Computed values

* Ca6HfO8 (Fm-3m), Co on the Hf site (Co_Hf): r2SCAN with HSE06 band edges (remark: further charges may be stable) ZPL (e⁻ capture at q = 0) 3.28 eV, structural relaxation energy after a defect of charge 0 captures an electron 0.80 eV, ⟨ħω⟩ (e⁻ capture, initial q = 0) 64 meV, lower-bound Huang-Rhys factor for capture of an electron by the defect with charge 0 12.3, configuration-coordinate crossing-point barrier for electron capture by the 0 charge state 1.94 eV, luminescence band maximum for radiative capture of an electron by the defect with charge 0 2.48 eV
* ordered Mg0.2Cd0.8S (I-4), Cd on the S site (Cd_S), 2c site (0, 0.5, 0.25), most favorable growth conditions for this defect: r2SCAN+rVV10 with HSE06 band edges defect formation energy with EF halfway between the VBM and CBM 1.59 eV
* Mg2HgTe3 (Cc), (33-1) slab, terminated by Mg2HgTe3 over Mg2HgTe3, from the bulk band edges: r2SCAN+rVV10 ionization potential 5.75 eV
* ZrSiO4 (I41/amd), N on O's site next to N on O's site: HSE06 (remark: N_O–N_O(+4) may not be converged; the host may rearrange around N_O–N_O(+4); shallow levels aren't counted) highest stable charge state 4 e